First-principles data

## Sc2Pd2Ge3 in P2_1/m, neutral Ge on the Pd site (Ge_Pd), 28-atom cell
HSE06 hybrid DFT results
density of states within about 0.4 eV of the Fermi level: 0.328 states/eV per atom

## Ca2AsH in Cmcm, neutral H interstitial, 32-atom cell, from the pure elements
HSE06 hybrid DFT results
remark: doubtful: it includes the strain energy of another functional's geometry
formation energy: 1.61 eV

## ZrVCu2Ge4 in P4mm, Ga substitutional on Ge (Ga_Ge) (next to 4 Cu and 4 V), 1 in 16
DFT-LDA results
remark: doubtful: it includes the strain energy of another functional's geometry
substitution energy: -0.10 eV

## CrN2 (11-20) in P-6m2, 6.7 Å film
r2SCAN+rVV10 results
remark: doubtful
largest spin moment on one atom: 2.448 μB

## La3AlGa4SnO14 in P3
r2SCANh results
calculated band gap: 5.16 eV

## Ba2HfO4 (001) in I4/mmm, 13.3 Å film
HSE06@PBE results
remark: doubtful: the cell, or its vacuum, may be too small for this result
electron affinity: 0.83 eV

## Fe4Co7Pt3 in P4mm
DFT (PBEsol) results
formation energy: -0.03 eV/atom

## Mg3Y3PdAuCu in P3, neutral Y interstitial (Y_i), 27-atom cell, from the pure elements
r2SCAN meta-GGA results
remark: doubtful: a label or description may not fit the structure that was computed
formation energy: 2.96 eV

## Y2Ge in P31m, Pb substitutional on Ge (Pb_Ge) (site 2 of 2), 1 in 9
r2SCAN meta-GGA results
substitution energy: 0.48 eV

## CoIn6Bi2 (10-10) in P-62m, 6.9 Å film
DFT (PBEsol) results
remark: doubtful
density of states within about 0.2 eV of the Fermi level: 0.605 states/eV per atom

## FePt2Ni8 (100) in C2/m, 6.2 Å film
HISS results
remark: doubtful: it includes the strain energy of another functional's geometry
surface energy: 1.73 J/m2

## MgCdZn2Se4 (010) in Cm, 6.2 Å film
DFT-LDA results
ionization energy: 5.83 eV

## CsScTl2Cl6 in R3, neutral Cl vacancy defect (Vac_Cl) (site 1 of 2), 30-atom cell
HSE06 hybrid DFT results
calculated widest gap near the Fermi level: 4.013 eV
calculated gap between filled and empty levels: 0.481 eV
net spin moment of the cell: 1 μB
largest spin moment on one atom: 0.147 μB

## CaSiO3 in Cmcm
HSE06 hybrid DFT results
mean electron effective mass: 0.67 m_e

## ScZr3O in Pm-3m
r2SCAN meta-GGA results
density of states within about 0.4 eV of the Fermi level: 0.906 states/eV per atom
shear modulus (Hill average): 63.13 GPa
Young's modulus (Hill average): 161.1 GPa
elastic constant C11: 184.2 GPa
elastic constant C12: 87.36 GPa
elastic constant C44: 75.37 GPa

## Ti3VCo4 (110) in P4/mmm, 10.4 Å film
r2SCAN meta-GGA results
remark: doubtful
net magnetic moment: 0.32 μB/atom

## ScPt2Si (110) in Cmcm, 10.3 Å film
DFT-LDA results
density of states within about 0.2 eV of the Fermi level: 0.409 states/eV per atom

## UMoC2 in Pnma, (100) surface, 11.2 Å film
r2SCAN meta-GGA results
mean distance to the nearest neighbour: 2.141 Å
distance between the film's outermost nuclei: 10.04 Å
shortest distance between two atoms: 1.951 Å

## Sc4C2F3 in P-3m1, two-dimensional (2D) nanosheet, 1 layer
r2SCAN+D3(BJ) results
formation energy: -2.33 eV/atom

## Ni4Zn (10-11) in R-3m, 6.5 Å film
HISS results
remark: doubtful: the cells may be in different spin or electronic states, so their differences needn't come from the stated change
work function: 4.32 eV

## Ti5Ga3 in C2/c, neutral Ga vacancy defect (Vac_Ga) (next to 2 Ga and 8 Ti), 32-atom cell, Ga-rich
r2SCAN meta-GGA results
formation energy: 2.57 eV

## IrPtGe2 (010) in P2_1/m, 5.5 Å film
PET-MAD-S 1.6 (machine-learned potential) results
surface energy: 1.54 J/m2

## Ba3Zn2NiO6 in C2
r2SCAN meta-GGA results
volume: 16.7 Å³/atom

## Ca2Pt4AuSn3 in P-4m2, neutral Ca-on-Sn antisite (5-fold site), 30-atom cell
r2SCAN meta-GGA results
density of states within about 0.4 eV of the Fermi level: 0.390 states/eV per atom

## CdGaAsS in R3m
MS-B86bl results
hole mass (harmonic mean over directions): 0.125 m_e

## Ti2PtPdGa2 in P-6m2
r2SCAN meta-GGA results
formation energy: -0.79 eV/atom

## Cd2In2O5 in R3m
HSE06 hybrid DFT results
calculated band gap: 1.60 eV

## W2Ru3Ir3 in P-6m2, neutral W on the Ru site (W_Ru), 24-atom cell
mBEEF results
density of states within about 0.4 eV of the Fermi level: 0.594 states/eV per atom

## wurtzstannite Cu2ZnGeS4, Se substitutional on S (Se_S) (site 2 of 3), 1 in 16
r2SCAN meta-GGA results
substitution energy: 0.40 eV

## Ti2Mo2N3 (100) in I4/mmm, 10.5 Å film
HSE06 hybrid DFT results
work function: 3.22 eV

## Ta5MoN6 in P-6, P substitutional on N (P_N), 5.56% P
r2SCAN meta-GGA results
lattice constant a: 5.257 Å
lattice constant c: 5.836 Å
mean distance from the doped site to its 5 nearest neighbours: 2.338 Å
change in volume per atom: 2.983 %

## TaNO in I41md, (100) surface, 7.8 Å film
HSE06 hybrid DFT results
electron affinity: 3.99 eV